Simulation summary

Within r²SCAN+rVV10, the dimer-reconstructed Ge(100)-(2×1) surface, each dimer atom capped by one H, after uptake of 1.6 HCl nm⁻² (1.28 nm² cell) (remark: a rebuilt layer, which a real surface needn't reach; from a provisional projection) is found to have an arithmetic mean of the Cl-Ge ICOHP over added Cl atoms bonded to 1 Ge of -6.05 eV and an avg. Cl-Ge bond order from ICOBI, added Cl on 1 Ge of 0.85.